Relaxed structures from a DFT study of interstitial Cl at the 1/2⟨111⟩ edge dislocation in Nb (Im-3m)

They can include metastable forms and reference structures, such as a clean host or a free molecule. Learned potentials proposed many of the starting structures, and made any amorphous part.

The defect in the dipole's cell (ClNb414), relaxed in PBEsol with the first 233 atoms held:
415
Lattice="32.6508 0 0 0.5205 27.8185 -2.6723 0 0 8.0168" pbc="T T T"
Nb 3.41 17.716 -1.375
Nb 6.192 17.789 -1.361
Nb 11.879 22.409 -1.353
Nb 11.954 26.943 -1.353
Nb 9.033 27.004 -1.351
Nb 8.995 17.804 -1.336
Nb 11.789 17.762 -1.32
Nb 6.155 22.422 -1.344
Nb 9.017 22.437 -1.348
Nb 3.171 26.859 -1.346
Nb 6.121 26.969 -1.348
Nb 3.302 5.685 -0.053
Nb 6.39 5.885 -0.086
Nb 0.581 1.146 -0.026
Nb 15.481 1.141 0.003
Nb 3.584 1.307 -0.032
Nb 12.477 1.31 0.004
Nb 6.557 1.438 -0.029
Nb 9.505 1.443 -0.002
Nb 21.5 5.403 -0.008
Nb 24.36 5.384 -0.013
Nb 27.224 5.407 -0.016
Nb 18.624 5.462 0.002
Nb 30.104 5.469 -0.021
Nb 0.351 5.561 -0.037
Nb 15.724 5.557 0.021
Nb 12.765 5.692 0.037
Nb 21.573 10.046 -0.038
Nb 24.371 10.016 -0.019
Nb 27.172 10.042 0.006
Nb 18.805 10.137 -0.041
Nb 29.946 10.129 0.016
Nb 16.091 10.279 -0.03
Nb 32.67 10.267 0.012
Nb 2.693 10.448 0
Nb 13.425 10.468 -0.014
Nb 5.356 10.669 -0.003
Nb 10.761 10.688 -0.009
Nb 8.059 10.792 -0.005
Nb 2.559 15.285 -0.034
Nb 13.566 15.306 0.016
Nb 5.293 15.411 -0.029
Nb 10.831 15.423 0.014
Nb 8.061 15.461 -0.008
Nb 5.227 20.105 -0.019
Nb 8.063 20.132 -0.009
Nb 10.899 20.116 -0.001
Nb 13.863 24.626 -0.031
Nb 5.172 24.683 -0.001
Nb 8.065 24.728 -0.011
Nb 10.952 24.707 -0.021
Nb 9.659 5.895 0.06
Nb 4.67 8.166 1.25
Nb 7.227 8.385 1.241
Nb 17.57 3.249 1.349
Nb 32.135 3.3 1.299
Nb 2.482 3.455 1.286
Nb 5.515 3.633 1.29
Nb 8.533 3.694 1.328
Nb 20.587 7.726 1.312
Nb 23.418 7.691 1.316
Nb 26.255 7.699 1.328
Nb 29.085 7.746 1.334
Nb 17.778 7.8 1.318
Nb 31.895 7.833 1.331
Nb 15.009 7.916 1.344
Nb 2.006 7.959 1.305
Nb 1.711 12.812 1.332
Nb 15.299 12.77 1.318
Nb 4.395 12.996 1.317
Nb 12.624 12.958 1.338
Nb 7.131 13.103 1.322
Nb 9.905 13.091 1.343
Nb 4.333 17.747 1.3
Nb 7.125 17.8 1.319
Nb 9.928 17.796 1.343
Nb 4.239 22.39 1.33
Nb 7.11 22.431 1.327
Nb 9.97 22.432 1.323
Nb 12.837 22.391 1.317
Nb 4.16 26.903 1.324
Nb 12.938 26.906 1.319
Nb 7.095 26.991 1.324
Nb 10.002 26.994 1.32
Nb 14.587 3.4 1.363
Nb 11.556 3.588 1.361
Nb 12.324 8.103 1.392
Nb 9.76 8.363 1.449
Nb 12.713 17.734 1.354
Nb 1.583 1.199 2.643
Nb 4.579 1.356 2.639
Nb 7.54 1.46 2.65
Nb 31.067 5.497 2.647
Nb 1.327 5.598 2.631
Nb 4.307 5.744 2.611
Nb 7.445 5.911 2.619
Nb 22.504 10.029 2.639
Nb 19.723 10.1 2.63
Nb 16.988 10.227 2.637
Nb 3.465 15.334 2.638
Nb 6.213 15.436 2.649
Nb 11.918 24.685 2.648
Nb 13.477 1.254 2.675
Nb 10.491 1.409 2.674
Nb 19.585 5.438 2.669
Nb 22.454 5.392 2.662
Nb 25.314 5.388 2.658
Nb 28.182 5.424 2.655
Nb 16.697 5.521 2.687
Nb 13.761 5.641 2.702
Nb 10.708 5.841 2.738
Nb 25.306 10.019 2.662
Nb 28.101 10.064 2.683
Nb 30.86 10.171 2.688
Nb 0.913 10.322 2.68
Nb 14.311 10.4 2.653
Nb 3.578 10.52 2.668
Nb 11.655 10.622 2.663
Nb 6.257 10.727 2.669
Nb 8.96 10.781 2.669
Nb 14.467 15.253 2.684
Nb 11.748 15.392 2.689
Nb 8.987 15.458 2.673
Nb 6.172 20.118 2.656
Nb 9.008 20.131 2.667
Nb 11.842 20.102 2.672
Nb 3.228 24.626 2.676
Nb 6.139 24.705 2.668
Nb 9.026 24.729 2.659
Nb 5.519 8.267 3.889
Nb 0.478 3.348 3.967
Nb 15.587 3.345 4.031
Nb 3.492 3.516 3.958
Nb 12.568 3.525 4.036
Nb 6.523 3.672 3.973
Nb 9.539 3.677 4.014
Nb 21.529 7.71 3.985
Nb 24.364 7.689 3.992
Nb 27.2 7.711 4.003
Nb 18.711 7.77 3.987
Nb 30.025 7.771 4.008
Nb 0.172 7.871 3.996
Nb 15.926 7.873 4.006
Nb 2.905 8.016 3.965
Nb 13.208 8.029 4.043
Nb 8.07 8.384 3.988
Nb 16.19 12.708 3.986
Nb 32.579 12.689 4.011
Nb 2.602 12.876 4
Nb 13.518 12.897 4.004
Nb 5.299 13.046 3.986
Nb 8.057 13.111 4.001
Nb 10.819 13.059 4.019
Nb 13.632 17.699 4.026
Nb 5.261 17.772 3.977
Nb 8.06 17.805 4
Nb 10.86 17.782 4.021
Nb 5.198 22.408 4.001
Nb 8.063 22.436 3.999
Nb 10.923 22.423 3.994
Nb 5.144 26.94 3.997
Nb 13.928 26.86 3.991
Nb 8.065 27.003 3.995
Nb 10.976 26.972 3.992
Nb 10.613 8.295 4.126
Nb 14.479 1.197 5.348
Nb 2.585 1.254 5.315
Nb 5.571 1.402 5.312
Nb 11.483 1.362 5.349
Nb 8.523 1.462 5.334
Nb 20.543 5.418 5.339
Nb 23.407 5.386 5.333
Nb 26.268 5.395 5.329
Nb 29.142 5.445 5.326
Nb 32.032 5.528 5.313
Nb 2.31 5.639 5.299
Nb 5.342 5.82 5.266
Nb 23.437 10.02 5.318
Nb 26.24 10.027 5.343
Nb 20.645 10.069 5.304
Nb 17.893 10.18 5.306
Nb 15.199 10.337 5.321
Nb 1.804 10.383 5.349
Nb 12.541 10.544 5.335
Nb 4.464 10.599 5.34
Nb 9.86 10.743 5.339
Nb 7.158 10.771 5.339
Nb 1.658 15.23 5.313
Nb 4.376 15.377 5.312
Nb 7.136 15.454 5.328
Nb 4.285 20.088 5.324
Nb 7.117 20.128 5.332
Nb 9.954 20.126 5.343
Nb 12.782 20.083 5.344
Nb 4.203 24.656 5.346
Nb 7.102 24.72 5.337
Nb 9.988 24.722 5.328
Nb 12.888 24.658 5.317
Nb 17.661 5.49 5.352
Nb 14.746 5.596 5.37
Nb 11.752 5.76 5.393
Nb 8.58 5.912 5.356
Nb 29.026 10.093 5.359
Nb 31.768 10.217 5.36
Nb 15.363 15.196 5.351
Nb 9.91 15.445 5.353
Nb 12.66 15.353 5.362
Nb 31.147 3.257 6.648
Nb 1.477 3.4 6.634
Nb 4.504 3.579 6.631
Nb 3.794 8.084 6.621
Nb 6.368 8.347 6.551
Nb 16.581 3.294 6.699
Nb 13.58 3.459 6.709
Nb 10.547 3.64 6.699
Nb 7.53 3.692 6.659
Nb 19.647 7.746 6.658
Nb 22.473 7.699 6.658
Nb 25.31 7.691 6.669
Nb 28.143 7.726 6.677
Nb 16.848 7.834 6.669
Nb 30.961 7.8 6.679
Nb 1.093 7.912 6.66
Nb 14.101 7.968 6.701
Nb 8.903 8.386 6.742
Nb 17.082 12.647 6.652
Nb 0.82 12.751 6.68
Nb 14.409 12.833 6.669
Nb 3.497 12.938 6.667
Nb 11.725 13.014 6.689
Nb 6.211 13.083 6.66
Nb 8.982 13.107 6.681
Nb 11.458 8.194 6.768
Nb 25.295 17.027 -1.373
Nb 27.981 17.196 -1.393
Nb 30.645 17.404 -1.398
Nb 0.681 17.577 -1.395
Nb 30.19 22.164 -1.369
Nb 0.419 22.281 -1.369
Nb 3.29 22.368 -1.352
Nb 26.821 26.403 -1.358
Nb 29.827 26.557 -1.35
Nb 14.917 26.816 -1.352
Nb 22.566 17.058 -1.321
Nb 19.888 17.283 -1.311
Nb 17.237 17.49 -1.305
Nb 14.541 17.654 -1.312
Nb 27.254 22 -1.34
Nb 20.517 22.09 -1.285
Nb 17.627 22.242 -1.322
Nb 14.748 22.34 -1.345
Nb 23.895 26.38 -1.344
Nb 20.919 26.489 -1.34
Nb 17.914 26.66 -1.349
Nb 32.841 26.72 -1.349
Nb 23.452 21.918 -0.924
Nb 29.574 19.771 -0.069
Nb 32.3 19.918 -0.062
Nb 24.352 0.824 -0.012
Nb 21.443 0.859 -0.002
Nb 27.266 0.875 -0.018
Nb 18.484 0.982 0.003
Nb 30.231 1 -0.021
Nb 24.38 14.683 -0.019
Nb 21.622 14.765 -0.023
Nb 27.133 14.756 -0.012
Nb 18.924 14.936 -0.003
Nb 29.836 14.92 -0.027
Nb 16.254 15.13 0.008
Nb 32.517 15.106 -0.034
Nb 24.372 19.364 0.005
Nb 21.796 19.53 -0.017
Nb 26.935 19.549 -0.005
Nb 19.193 19.8 0.033
Nb 16.482 19.949 0.023
Nb 2.421 20.034 -0.041
Nb 13.709 20.056 0.007
Nb 25.886 24.124 -0.027
Nb 28.974 24.309 -0.04
Nb 19.771 24.35 0.008
Nb 16.796 24.514 -0.017
Nb 31.98 24.479 -0.019
Nb 2.267 24.596 -0.007
Nb 22.802 24.222 0.068
Nb 28.243 22.072 1.238
Nb 20.503 3.148 1.342
Nb 23.395 3.1 1.33
Nb 26.278 3.113 1.318
Nb 29.185 3.185 1.309
Nb 20.69 12.437 1.298
Nb 23.449 12.356 1.311
Nb 26.226 12.37 1.333
Nb 28.975 12.469 1.342
Nb 17.975 12.586 1.304
Nb 31.684 12.627 1.338
Nb 23.474 17.026 1.344
Nb 26.183 17.065 1.288
Nb 28.87 17.275 1.274
Nb 31.54 17.465 1.27
Nb 1.586 17.625 1.282
Nb 31.173 22.211 1.278
Nb 1.377 22.313 1.308
Nb 15.698 22.312 1.333
Nb 21.913 26.441 1.349
Nb 24.876 26.363 1.336
Nb 27.845 26.468 1.311
Nb 18.913 26.603 1.33
Nb 30.845 26.624 1.321
Nb 1.19 26.774 1.325
Nb 15.913 26.766 1.323
Nb 20.787 17.22 1.367
Nb 18.125 17.433 1.367
Nb 15.445 17.605 1.363
Nb 25.029 21.884 1.375
Nb 21.526 22.027 1.382
Nb 18.567 22.199 1.351
Nb 31.231 1.05 2.647
Nb 22.536 14.723 2.649
Nb 30.734 14.979 2.639
Nb 0.76 15.166 2.638
Nb 22.699 19.499 2.616
Nb 27.839 19.605 2.618
Nb 30.487 19.823 2.598
Nb 0.567 19.96 2.618
Nb 3.353 20.06 2.641
Nb 26.981 24.244 2.596
Nb 29.994 24.388 2.636
Nb 22.418 0.839 2.67
Nb 25.32 0.827 2.661
Nb 19.476 0.942 2.674
Nb 28.249 0.916 2.651
Nb 16.483 1.093 2.676
Nb 25.299 14.696 2.661
Nb 28.043 14.804 2.655
Nb 19.823 14.88 2.661
Nb 17.145 15.068 2.676
Nb 25.256 19.358 2.668
Nb 20.1 19.738 2.692
Nb 17.397 19.909 2.7
Nb 14.638 20.029 2.688
Nb 23.883 24.126 2.684
Nb 20.794 24.275 2.686
Nb 17.778 24.464 2.661
Nb 32.952 24.526 2.659
Nb 14.827 24.593 2.652
Nb 26.55 21.945 3.756
Nb 29.767 17.332 3.948
Nb 32.433 17.519 3.946
Nb 29.296 22.117 3.938
Nb 21.471 3.123 4.009
Nb 24.355 3.103 3.997
Nb 27.242 3.132 3.986
Nb 18.554 3.211 4.019
Nb 30.163 3.221 3.979
Nb 21.604 12.4 3.972
Nb 24.374 12.351 3.991
Nb 27.147 12.394 4.008
Nb 18.875 12.531 3.972
Nb 29.883 12.516 4.013
Nb 24.373 17.012 3.998
Nb 21.67 17.14 4.028
Nb 27.1 17.127 3.962
Nb 19.01 17.366 4.031
Nb 16.345 17.553 4.037
Nb 2.497 17.671 3.96
Nb 22.439 21.957 4.034
Nb 19.547 22.145 4.016
Nb 32.109 22.247 3.968
Nb 2.329 22.339 3.988
Nb 16.666 22.28 4.014
Nb 13.788 22.369 3.997
Nb 22.933 26.37 4.013
Nb 25.861 26.388 4.011
Nb 19.928 26.537 4.003
Nb 28.839 26.511 4.001
Nb 16.912 26.711 3.996
Nb 31.844 26.677 3.999
Nb 2.184 26.819 3.998
Cl 24.627 21.559 5.074
Nb 23.387 0.822 5.341
Nb 26.291 0.847 5.332
Nb 20.461 0.898 5.35
Nb 29.239 0.958 5.326
Nb 32.233 1.102 5.32
Nb 23.454 14.696 5.323
Nb 26.226 14.715 5.335
Nb 20.714 14.811 5.328
Nb 28.944 14.858 5.322
Nb 18.035 15.002 5.345
Nb 31.623 15.043 5.312
Nb 23.484 19.35 5.313
Nb 28.69 19.711 5.285
Nb 31.376 19.872 5.286
Nb 1.488 20 5.296
Nb 24.87 24.084 5.348
Nb 27.941 24.238 5.327
Nb 18.79 24.407 5.337
Nb 30.975 24.434 5.331
Nb 1.284 24.558 5.334
Nb 15.813 24.554 5.327
Nb 17.483 1.036 5.35
Nb 26.12 19.443 5.351
Nb 20.954 19.648 5.351
Nb 18.311 19.855 5.371
Nb 15.565 19.994 5.365
Nb 21.81 24.214 5.374
Nb 22.527 12.373 6.649
Nb 19.779 12.479 6.643
Nb 22.435 3.104 6.676
Nb 25.317 3.104 6.664
Nb 19.533 3.173 6.689
Nb 28.213 3.159 6.655
Nb 25.303 12.353 6.668
Nb 28.064 12.427 6.685
Nb 30.786 12.569 6.685

The defect in the dipole's cell (ClNb414), relaxed in PBEsol with the first 230 atoms held:
415
Lattice="32.6508 0 0 0.5205 27.8185 -2.6723 0 0 8.0168" pbc="T T T"
Nb 3.41 17.716 -1.375
Nb 6.192 17.789 -1.361
Nb 11.879 22.409 -1.353
Nb 11.954 26.943 -1.353
Nb 9.033 27.004 -1.351
Nb 8.995 17.804 -1.336
Nb 11.789 17.762 -1.32
Nb 3.279 22.367 -1.34
Nb 6.155 22.422 -1.344
Nb 9.017 22.437 -1.348
Nb 3.171 26.859 -1.346
Nb 6.121 26.969 -1.348
Nb 3.302 5.685 -0.053
Nb 6.39 5.885 -0.086
Nb 0.581 1.146 -0.026
Nb 3.584 1.307 -0.032
Nb 12.477 1.31 0.004
Nb 6.557 1.438 -0.029
Nb 9.505 1.443 -0.002
Nb 21.5 5.403 -0.008
Nb 24.36 5.384 -0.013
Nb 27.224 5.407 -0.016
Nb 18.624 5.462 0.002
Nb 30.104 5.469 -0.021
Nb 0.351 5.561 -0.037
Nb 15.724 5.557 0.021
Nb 12.765 5.692 0.037
Nb 27.172 10.042 0.006
Nb 18.805 10.137 -0.041
Nb 29.946 10.129 0.016
Nb 16.091 10.279 -0.03
Nb 32.67 10.267 0.012
Nb 2.693 10.448 0
Nb 13.425 10.468 -0.014
Nb 5.356 10.669 -0.003
Nb 10.761 10.688 -0.009
Nb 8.059 10.792 -0.005
Nb 2.559 15.285 -0.034
Nb 13.566 15.306 0.016
Nb 5.293 15.411 -0.029
Nb 10.831 15.423 0.014
Nb 8.061 15.461 -0.008
Nb 2.405 20.04 -0.023
Nb 5.227 20.105 -0.019
Nb 8.063 20.132 -0.009
Nb 10.899 20.116 -0.001
Nb 2.25 24.59 0.007
Nb 5.172 24.683 -0.001
Nb 8.065 24.728 -0.011
Nb 10.952 24.707 -0.021
Nb 9.659 5.895 0.06
Nb 4.67 8.166 1.25
Nb 7.227 8.385 1.241
Nb 29.187 3.184 1.31
Nb 32.135 3.3 1.299
Nb 2.482 3.455 1.286
Nb 5.515 3.633 1.29
Nb 8.533 3.694 1.328
Nb 20.587 7.726 1.312
Nb 23.418 7.691 1.316
Nb 26.255 7.699 1.328
Nb 29.085 7.746 1.334
Nb 17.778 7.8 1.318
Nb 31.895 7.833 1.331
Nb 15.009 7.916 1.344
Nb 2.006 7.959 1.305
Nb 31.684 12.628 1.341
Nb 1.711 12.812 1.332
Nb 15.299 12.77 1.318
Nb 4.395 12.996 1.317
Nb 12.624 12.958 1.338
Nb 7.131 13.103 1.322
Nb 9.905 13.091 1.343
Nb 1.579 17.634 1.296
Nb 4.333 17.747 1.3
Nb 7.125 17.8 1.319
Nb 9.928 17.796 1.343
Nb 4.239 22.39 1.33
Nb 7.11 22.431 1.327
Nb 9.97 22.432 1.323
Nb 1.178 26.762 1.334
Nb 4.16 26.903 1.324
Nb 12.938 26.906 1.319
Nb 7.095 26.991 1.324
Nb 10.002 26.994 1.32
Nb 14.587 3.4 1.363
Nb 11.556 3.588 1.361
Nb 12.324 8.103 1.392
Nb 9.76 8.363 1.449
Nb 1.583 1.199 2.643
Nb 4.579 1.356 2.639
Nb 7.54 1.46 2.65
Nb 31.067 5.497 2.647
Nb 1.327 5.598 2.631
Nb 4.307 5.744 2.611
Nb 7.445 5.911 2.619
Nb 19.723 10.1 2.63
Nb 16.988 10.227 2.637
Nb 0.761 15.171 2.644
Nb 3.465 15.334 2.638
Nb 6.213 15.436 2.649
Nb 3.344 20.066 2.65
Nb 11.918 24.685 2.648
Nb 31.23 1.042 2.654
Nb 13.477 1.254 2.675
Nb 10.491 1.409 2.674
Nb 19.585 5.438 2.669
Nb 22.454 5.392 2.662
Nb 25.314 5.388 2.658
Nb 28.182 5.424 2.655
Nb 16.697 5.521 2.687
Nb 13.761 5.641 2.702
Nb 10.708 5.841 2.738
Nb 28.101 10.064 2.683
Nb 30.86 10.171 2.688
Nb 0.913 10.322 2.68
Nb 14.311 10.4 2.653
Nb 3.578 10.52 2.668
Nb 11.655 10.622 2.663
Nb 6.257 10.727 2.669
Nb 8.96 10.781 2.669
Nb 11.748 15.392 2.689
Nb 8.987 15.458 2.673
Nb 6.172 20.118 2.656
Nb 9.008 20.131 2.667
Nb 11.842 20.102 2.672
Nb 3.228 24.626 2.676
Nb 6.139 24.705 2.668
Nb 9.026 24.729 2.659
Nb 5.519 8.267 3.889
Nb 30.165 3.218 3.98
Nb 0.478 3.348 3.967
Nb 15.587 3.345 4.031
Nb 3.492 3.516 3.958
Nb 12.568 3.525 4.036
Nb 6.523 3.672 3.973
Nb 9.539 3.677 4.014
Nb 21.529 7.71 3.985
Nb 24.364 7.689 3.992
Nb 27.2 7.711 4.003
Nb 18.711 7.77 3.987
Nb 30.025 7.771 4.008
Nb 0.172 7.871 3.996
Nb 15.926 7.873 4.006
Nb 2.905 8.016 3.965
Nb 13.208 8.029 4.043
Nb 8.07 8.384 3.988
Nb 32.579 12.689 4.011
Nb 2.602 12.876 4
Nb 13.518 12.897 4.004
Nb 5.299 13.046 3.986
Nb 8.057 13.111 4.001
Nb 10.819 13.059 4.019
Nb 2.492 17.678 3.969
Nb 5.261 17.772 3.977
Nb 8.06 17.805 4
Nb 10.86 17.782 4.021
Nb 2.317 22.342 4.008
Nb 5.198 22.408 4.001
Nb 8.063 22.436 3.999
Nb 10.923 22.423 3.994
Nb 2.176 26.812 4.002
Nb 5.144 26.94 3.997
Nb 8.065 27.003 3.995
Nb 10.976 26.972 3.992
Nb 10.613 8.295 4.126
Nb 32.231 1.093 5.322
Nb 14.479 1.197 5.348
Nb 2.585 1.254 5.315
Nb 5.571 1.402 5.312
Nb 11.483 1.362 5.349
Nb 8.523 1.462 5.334
Nb 20.543 5.418 5.339
Nb 23.407 5.386 5.333
Nb 26.268 5.395 5.329
Nb 29.142 5.445 5.326
Nb 32.032 5.528 5.313
Nb 2.31 5.639 5.299
Nb 5.342 5.82 5.266
Nb 26.24 10.027 5.343
Nb 20.645 10.069 5.304
Nb 17.893 10.18 5.306
Nb 15.199 10.337 5.321
Nb 1.804 10.383 5.349
Nb 12.541 10.544 5.335
Nb 4.464 10.599 5.34
Nb 9.86 10.743 5.339
Nb 7.158 10.771 5.339
Nb 1.658 15.23 5.313
Nb 4.376 15.377 5.312
Nb 7.136 15.454 5.328
Nb 4.285 20.088 5.324
Nb 7.117 20.128 5.332
Nb 9.954 20.126 5.343
Nb 4.203 24.656 5.346
Nb 7.102 24.72 5.337
Nb 9.988 24.722 5.328
Nb 17.661 5.49 5.352
Nb 14.746 5.596 5.37
Nb 11.752 5.76 5.393
Nb 8.58 5.912 5.356
Nb 29.026 10.093 5.359
Nb 31.768 10.217 5.36
Nb 9.91 15.445 5.353
Nb 12.66 15.353 5.362
Nb 31.147 3.257 6.648
Nb 1.477 3.4 6.634
Nb 4.504 3.579 6.631
Nb 3.794 8.084 6.621
Nb 6.368 8.347 6.551
Nb 16.581 3.294 6.699
Nb 13.58 3.459 6.709
Nb 10.547 3.64 6.699
Nb 7.53 3.692 6.659
Nb 19.647 7.746 6.658
Nb 22.473 7.699 6.658
Nb 25.31 7.691 6.669
Nb 28.143 7.726 6.677
Nb 16.848 7.834 6.669
Nb 30.961 7.8 6.679
Nb 1.093 7.912 6.66
Nb 14.101 7.968 6.701
Nb 8.903 8.386 6.742
Nb 0.82 12.751 6.68
Nb 14.409 12.833 6.669
Nb 3.497 12.938 6.667
Nb 11.725 13.014 6.689
Nb 6.211 13.083 6.66
Nb 8.982 13.107 6.681
Nb 11.458 8.194 6.768
Nb 25.301 16.988 -1.393
Nb 22.563 17.061 -1.357
Nb 27.998 17.187 -1.38
Nb 30.648 17.406 -1.381
Nb 0.677 17.581 -1.38
Nb 23.735 21.913 -1.426
Nb 20.545 22.092 -1.389
Nb 17.606 22.246 -1.364
Nb 30.171 22.168 -1.358
Nb 14.735 22.347 -1.351
Nb 20.931 26.475 -1.351
Nb 17.916 26.662 -1.355
Nb 14.913 26.822 -1.353
Nb 19.889 17.291 -1.344
Nb 17.227 17.487 -1.328
Nb 14.535 17.651 -1.314
Nb 27.168 21.984 -1.344
Nb 33.06 22.278 -1.344
Nb 23.886 26.354 -1.333
Nb 26.853 26.425 -1.325
Nb 29.843 26.569 -1.329
Nb 32.841 26.719 -1.336
Nb 24.457 19.264 -0.081
Nb 21.785 19.516 -0.113
Nb 24.348 0.814 0.003
Nb 21.441 0.854 0.001
Nb 27.267 0.882 -0.005
Nb 18.485 0.987 0
Nb 30.234 1.003 -0.014
Nb 15.481 1.149 0.004
Nb 21.572 10.041 -0.04
Nb 24.371 10.009 -0.019
Nb 24.379 14.679 -0.022
Nb 27.148 14.745 -0.008
Nb 21.617 14.753 -0.038
Nb 18.921 14.928 -0.019
Nb 29.847 14.914 -0.021
Nb 16.251 15.124 0.001
Nb 32.519 15.106 -0.028
Nb 26.992 19.502 0.043
Nb 19.173 19.79 -0.03
Nb 29.577 19.764 -0.024
Nb 16.475 19.945 0.002
Nb 32.284 19.925 -0.028
Nb 13.704 20.056 0.009
Nb 22.852 24.171 -0.005
Nb 25.95 24.167 -0.012
Nb 28.976 24.328 -0.002
Nb 19.774 24.355 -0.043
Nb 16.788 24.525 -0.032
Nb 31.955 24.474 0.007
Nb 13.85 24.635 -0.023
Cl 23.398 21.155 1.028
Nb 20.504 3.145 1.342
Nb 23.393 3.095 1.331
Nb 26.276 3.114 1.32
Nb 20.689 12.431 1.291
Nb 23.45 12.354 1.305
Nb 26.227 12.366 1.332
Nb 28.977 12.467 1.345
Nb 17.975 12.581 1.301
Nb 23.478 16.999 1.312
Nb 26.202 17.066 1.303
Nb 20.763 17.199 1.323
Nb 28.884 17.264 1.303
Nb 18.109 17.416 1.341
Nb 31.536 17.466 1.294
Nb 21.258 22.039 1.324
Nb 28.319 22.069 1.339
Nb 18.497 22.197 1.322
Nb 31.13 22.211 1.331
Nb 1.36 22.31 1.332
Nb 15.692 22.318 1.326
Nb 12.83 22.392 1.323
Nb 21.922 26.415 1.315
Nb 27.848 26.48 1.348
Nb 18.917 26.604 1.317
Nb 30.841 26.625 1.344
Nb 15.91 26.773 1.319
Nb 17.573 3.253 1.35
Nb 15.438 17.597 1.358
Nb 12.704 17.729 1.356
Nb 25.592 21.934 1.351
Nb 24.873 26.343 1.358
Nb 22.503 10.024 2.637
Nb 22.538 14.723 2.634
Nb 19.815 14.873 2.642
Nb 30.734 14.984 2.65
Nb 22.611 19.365 2.608
Nb 0.548 19.967 2.645
Nb 22.416 0.829 2.676
Nb 25.316 0.825 2.673
Nb 19.478 0.936 2.671
Nb 28.249 0.913 2.669
Nb 16.484 1.096 2.675
Nb 25.306 10.014 2.663
Nb 25.309 14.696 2.657
Nb 28.047 14.804 2.662
Nb 17.138 15.059 2.668
Nb 14.461 15.247 2.684
Nb 25.222 19.429 2.691
Nb 20.041 19.711 2.65
Nb 27.78 19.653 2.695
Nb 30.451 19.833 2.653
Nb 17.377 19.899 2.683
Nb 14.629 20.025 2.685
Nb 23.897 24.145 2.682
Nb 26.968 24.234 2.714
Nb 20.788 24.284 2.668
Nb 29.97 24.387 2.698
Nb 17.773 24.469 2.654
Nb 32.943 24.513 2.681
Nb 14.825 24.604 2.653
Nb 21.471 3.12 4.011
Nb 24.353 3.093 4
Nb 27.242 3.135 3.989
Nb 18.557 3.21 4.02
Nb 21.608 12.401 3.965
Nb 24.376 12.351 3.987
Nb 27.146 12.396 4.011
Nb 18.877 12.53 3.967
Nb 29.884 12.518 4.017
Nb 16.188 12.703 3.984
Nb 24.396 17.031 3.967
Nb 21.665 17.123 4.016
Nb 27.101 17.135 3.964
Nb 29.757 17.346 3.968
Nb 19 17.362 4.013
Nb 16.335 17.545 4.027
Nb 32.427 17.529 3.963
Nb 13.621 17.692 4.029
Nb 22.669 21.973 3.974
Nb 29.185 22.133 4.036
Nb 19.559 22.15 4.009
Nb 32.096 22.246 4.009
Nb 16.64 22.282 4.01
Nb 13.779 22.37 3.999
Nb 22.904 26.391 4.003
Nb 25.85 26.386 4.029
Nb 19.92 26.539 3.992
Nb 28.837 26.519 4.023
Nb 16.909 26.715 3.991
Nb 31.839 26.67 4.013
Nb 13.917 26.868 3.992
Nb 26.125 21.947 4.077
Nb 23.555 19.42 5.243
Nb 23.38 0.816 5.344
Nb 20.462 0.888 5.342
Nb 26.29 0.853 5.34
Nb 17.486 1.037 5.344
Nb 29.242 0.961 5.336
Nb 23.437 10.014 5.316
Nb 23.451 14.701 5.313
Nb 26.225 14.723 5.333
Nb 20.716 14.82 5.309
Nb 28.95 14.86 5.329
Nb 18.03 14.999 5.33
Nb 31.629 15.045 5.318
Nb 20.978 19.668 5.286
Nb 28.675 19.712 5.336
Nb 18.298 19.858 5.34
Nb 31.368 19.881 5.315
Nb 1.482 20.002 5.316
Nb 24.884 24.123 5.325
Nb 21.839 24.184 5.339
Nb 18.78 24.404 5.316
Nb 15.796 24.563 5.322
Nb 12.875 24.665 5.321
Nb 15.357 15.188 5.351
Nb 26.103 19.453 5.381
Nb 15.551 19.989 5.357
Nb 12.769 20.08 5.35
Nb 27.958 24.249 5.366
Nb 30.976 24.425 5.359
Nb 1.282 24.556 5.352
Nb 22.523 12.369 6.643
Nb 19.778 12.476 6.635
Nb 22.434 3.105 6.68
Nb 25.313 3.1 6.668
Nb 19.533 3.175 6.691
Nb 28.213 3.16 6.659
Nb 25.3 12.353 6.669
Nb 28.064 12.426 6.687
Nb 17.08 12.641 6.65
Nb 30.788 12.568 6.687
